formula	space group	system	theory	remark	smallest eigenvalue of the on-site force-constant matrix of Ga [eV/Å²]	on-site IFC of Ga (intermediate axis) [eV/Å²]	on-site force constant of Ga along the stiffest direction [eV/Å²]
4H-SiC	P63mc	Ga on C's site, 4H polytype, hexagonal (h) C site, neutral, 1 unpaired electron	PBEsol	rough, as its electronic state depends on the k-points; sensitive to a small gap between the defect's levels	16.2	20.8	22.6